First-principles data

formula & space group & theory & result \\
\hline
K3Np2PuS6 & No. 12 & HSE & theoretical direct band gap 1.64 eV \\
KAcTiO4 & No. 129 & HSE & theoretical direct band gap 4.23 eV; theoretical band gap including spin-orbit coupling 4.02 eV; theoretical minimum direct band gap with spin-orbit coupling 4.06 eV \\